Computed values

## rutile GeO2 [P42/mnm], F on O's site, charge +1
PBEsol results
fluorine–germanium distance for the 2 closest germanium neighbors: 2.03 Å
spring constant along the F–Ge axis for each of the 2 nearest Ge atoms: 1.3 eV/Å²
separation between fluorine and its 3rd closest neighbouring germanium atom: 2.08 Å
F–Ge bond-stretching force constant k (3rd closest Ge atom): -0.5 eV/Å²
minimum fluorine–oxygen separation r_min: 2.42 Å
F–O stretching force constant for the nearest O atom: 5.2 eV/Å²